Simulation summary

formula & symmetry & theory & stiffness coefficient c11 [GPa] & stiffness coefficient c12 [GPa] & stiffness coefficient c13 [GPa] & stiffness coefficient c22 [GPa] & stiffness coefficient c23 [GPa] & stiffness coefficient c33 [GPa] \\
\hline
Y2TeS2 & Immm & r2SCAN+rVV10 & 95.0 & 31.9 & 29.4 & 135 & 36.3 & 64.6 \\
TiCrB2 & Amm2 & r²SCAN & 615 & 133 & 76.0 & 489 & 140 & 559 \\